Computed values

wurtzite Al0.67Sc0.33N with La on 2.08% of the cation sites, stress-free, one quasi-random Al31Sc16LaN48 cell by HSE06 (remark: this method missed its lab check) => calculated band gap (counting any defect levels) 4.46 eV
hydrogenated amorphous silicon carbide (SiC:H) with 42% H (modelled as Si40C44H60), reaction Si-H + HCl → Si-Cl + H2 of one molecule with one Si-H bond, at one 1.48 Å bond picked as typical, with the attacked Si bonded to H at 1.48, C at 1.92, C at 1.93 and C at 2.03 Å, and the leaving H to 1 Si, in the product by r2SCAN+rVV10 (remark: the glass is a bond-switching model) => interatomic distance from the attacked Si center to the Cl of the reacting molecule 2.11 angstrom
amorphous InGaZnO4, O atom (bonded to 1 In and 3 Zn; 3.25 Å from the defect) at interstitial H (charge -1; as H on metal; nearest metals Ga at 1.7 Å, Zn at 1.7 Å, Zn at 2.8 Å, Ga at 3.1 Å and Zn at 3.2 Å) by HSE06 on r2SCAN geometries (remark: such values missed their lab check; a learned potential made the glass; usually not the lowest form at this charge) => electric quadrupole coupling constant C_Q of the O-17 nucleus 2.88 MHz
otherwise H-covered Si(001)-2×1, band of the wag of SiH2 bonded to Ge and Si (one mode per cell) at the reacting site after the step Si2H6(g) → Si2H5* + H* (at the two atoms of one dimer (bare Si and bare Ge)), 2.4 nm² cell by PBEsol (remark: not checked against measurements; the product may have lower forms) => integrated IR absorption intensity per cell, polarised along the surface normal 39 km/mol